HSE06 ΔSCF on r²SCAN+rVV10 geometries predicts that an O atom (bonded to H and O; donating an H bond to O) of intact adsorbed H2O2 on bare (001) surface of monoclinic HfO2 (θ = 0.95 nm⁻²) (remark: its lab check passed, but had no case like this; the surface is metastable, as it has a lower form; at best metastable, as a reacted form is lower; a bond of the surface opens; less sure, as electrons probably drifted into a level that the hole pulls down) has an EB(O 1s) (adsorbate-free surface E_vac = 0, calibrated to one experimental line) of 539.53 eV and an O 1s CLS relative to the substrate component of 3.49 eV. r²SCAN ΔSCF on r²SCAN+rVV10 geometries predicts that an O atom (in C10H10LaO3; bonded to 2 O) of the adsorbed product of the step O-La(C5H5)2* + O3 → O-La(C5H5)(C5H5O3)* (earlier: LaCp3 binds at O-H and loses Cp as CpH) on α-cristobalite SiO2(101) with 4.9 single silanols per nm² (coverage 0.61 per nm²) (remark: its lab check passed, but had no case like this; the product may have lower forms; less sure, as electrons probably drifted into a level that the hole pulls down) has an EB(O 1s) (adsorbate-free surface E_vac = 0, calibrated to one experimental line) of 539.40 eV, an O 1s CLS relative to the substrate component of 1.43 eV and a relaxation contribution to the O 1s chemical shift with respect to the substrate peak of -0.86 eV.